{"formula": "NbBr4", "sg": "C2/m", "xc": "r2SCAN and r2SCAN+rVV10", "frequency of the highest polar LO mode [cm^-1]": 323}
{"formula": "CdZn2O3", "sg": "Cc", "xc": "r2SCAN", "RMS displacement per Cartesian direction of O atoms at 0 K [pm]": 5.6, "RMS displacement per Cartesian direction of O atoms at 300 K [pm]": 9.6, "RMS displacement per Cartesian direction of Zn atoms at 0 K [pm]": 4.4, "RMS displacement per Cartesian direction of Zn atoms at 300 K [pm]": 9.5, "RMS displacement per Cartesian direction of Cd atoms at 0 K [pm]": 4.2, "RMS displacement per Cartesian direction of Cd atoms at 300 K [pm]": 10.6}
{"formula": "C7H5NdO7S", "sg": "P-1", "xc": "r2SCAN and r2SCAN+rVV10", "frequency of the highest polar LO mode [cm^-1]": 3566}
{"formula": "Li4Ta3NbO12", "sg": "R3", "case": "at 600 K", "xc": "r2SCAN", "a-axis phonon thermal conductivity κ_ph [W m-1 K-1]": 2.4, "b-direction phonon thermal conductivity k_ph [W m-1 K-1]": 2.4, "lattice thermal conductivity along [001] [W m-1 K-1]": 2.8}